[DFT (r2SCAN)] low-density amorphous InGaZnO₄ (5.24 g/cm³), O atom (bonded to 3 In; 3.80 Å from the defect) at an O vacancy holding one H (charge +1; as H on metal; the missing O was bonded to 2 In and 1 Zn; nearest metals In at 2.0 Å, In at 2.1 Å, Zn at 2.2 Å, Zn at 3.1 Å and Ga at 3.2 Å) (remark: such values missed their lab check; a learned potential made the glass): nuclear quadrupole coupling constant C_Q of ¹⁷O = 1.96 MHz, quadrupole asymmetry parameter η = 0.68
[DFT (r2SCAN)] (2̄11) twin boundary in monoclinic HfO₂ (remark: not checked against measurements): ideal work of separation = 1.65 J/m2
[RPBE//r2SCAN+rVV10] α-cristobalite SiO2(101) with 4.9 single silanols per nm², reaction O-H* + HfI4 → O-HfI3* + HI (first ligand exchange), 1.63 nm² cell (remark: not checked against measurements): adsorption energy before reaction (negative if bound) = 0.18 eV, net reaction energy including product desorption, from separated reactants to separated products = 0.02 eV, overall reaction energy at the best site found, separated reactants to separated products = 0.19 eV, energy change from separated reactants to products still adsorbed on the surface = 0.11 eV, product desorption energy = -0.09 eV
[rev-vdW-DF2//r2SCAN+rVV10] Ru(0001) (clean surface), reaction Ru(dmbd)(CO)3 → Ru(dmbd)(CO)2* + CO* (Ru(dmbd)(CO)3 = tricarbonyl(2,3-dimethylbutadiene)ruthenium) at a full inhibitor layer of butanal (bound by butanal → C4H7O* + ½ H2; 3.8 per nm²), less one molecule per cell,, 1.57 nm² surface unit cell (remark: not checked against measurements; the inhibitors move aside, over an unknown barrier): ΔEr for forming the adsorbed products from the non-interacting reactants = -2.52 eV
[HSE06//r2SCAN+rVV10] initially bare Si(100), with buckled dimers (p(2×2)), after adsorbing 8.5 H per nm², removal of one surface atom as SiH4(g), 1.18 nm² cell (remark: not checked against measurements; a rebuilt layer, which a real surface needn't reach; an upper bound): energy cost of removal at the easiest site found, with any ligands abstracted from the surface = 4.39 eV